Simulation summary

| Compound | Symmetry | Case | Functional | Remark | Result |
|---|---|---|---|---|---|
| Sn5Ge7 | P3 | Al substituting for Sn (next to 1 Ge and 3 Sn), 1 in 15 | HSE12 | - | D(E) averaged from about 0.4 eV below to about 0.4 eV above E_F 0.111 states/eV per atom |
| AgCu2Al | Pmmn | (100) surface, 12.9 Å film | vdW-DF-C09 | - | γ_surf 1.73 J m-2 |
| Sc3Pd2Ge4 | C2/m, #12 | neutral H_{i} defect, supercell of 27 atoms | r2SCAN+D3(BJ)-ATM | - | D(E) averaged from about 0.4 eV below to about 0.4 eV above E_F 0.332 states/eV per atom |
| Fe2Al | P-3m1, #164 | (0001) face, 12.7 Å thick layer | DFT-LDA | - | E_vac − E_F 4.22 eV |
| SrSiO3 | Pm-3m | Au substituting for Si, 1 in 8 | DFT (PBEsol) | - | substitution energy E_sub 10.58 eV |
| Ba2YAg3Bi4 | P-4m2, #115 | neutral H_{i} defect, supercell of 30 atoms | DFT (r2SCAN) | - | D(E) averaged from about 0.4 eV below to about 0.4 eV above E_F 0.303 states/eV per atom |
| Sc3Zn2In | P4/mmm, #123 | Mg_{In} defect, 11.1% Mg doping | vdW-DF-C09 | - | D(E) averaged from about 0.4 eV below to about 0.4 eV above E_F 0.756 states/eV per atom |
| WO3 | P4/nmm | Li substituting for W, 1 in 8 | MGGAC | - | total magnetic moment per cell 1 Bohr magnetons; maximum local spin moment 1.399 Bohr magnetons |
| Ba2NbN3 | C2/c, #15 | (001) face, 13.1 Å thick layer | hybrid DFT (HSE06) | - | theoretical minimum vertical band gap 2.890 eV |
| Mo2CrIr5 | Amm2, #38 | neutral C_{i} defect, 32-atom supercell, referenced to the pure elements | DFT (PBEsol) | - | ΔE_f 1.59 eV |
| Ta4NbMo5 | P4/mmm, #123 | (110) face, 4.5 Å thick layer | vdW-DF2 | - | theoretical band gap 0.00 eV |
| Ca3ZnCd3 | Imm2 | - | DFT (PBEsol) | - | heat of formation -0.29 eV per atom |
| CoAl (cobalt monoaluminide) | P3m1, #156 | Cu_{Co} defect (site 2 of 4), 25% Cu doping | PBEsol+DMFT | - | largest persistent d-electron local moment in the paramagnet 0.544 Bohr magnetons; maximum short-time (τ = 0) d-shell moment 1.493 Bohr magnetons |
| TaAs | I41md | W substituting for As, 1 in 18 | optB88-vdW | doubtful: it includes the strain energy of another functional's geometry | substitution energy E_sub 3.96 eV |
| NiCu3 | I4/mmm, #139 | neutral Cu_{Ni} defect, copper-rich, 32 atoms/cell | hybrid DFT (HSE06) | doubtful: it includes the strain energy of another functional's geometry | ΔE_f 0.06 eV |
| Si2S3O | C2, #5 | - | DFT (PBEsol) | - | average volume per atom 20.1 A^3/atom |